Calculated properties

ordered Hf₀.₅Zr₀.₅O₂ in Pc, monoclinic, N–Si complex (N_O–Si_Hf), polar orthorhombic phase, alternating Hf and Zr (001) planes, -1 charge state, 4-fold coordinated O site, C1 symmetry by HSE06 at r²SCAN's lattice -> average distance between the defect Si atom and 2 neighboring O atoms 1.639 angstrom, bond length r(N–Si) in the defect centre 1.675 angstrom
baddeleyite (ZrO₂), Si–vacancy complex (Si_Zr–Va_Zr), C1-symmetric defect with net charge -4 by PBEsol at r²SCAN's lattice -> average distance between the defect Si atom and 2 neighboring O atoms 1.592 angstrom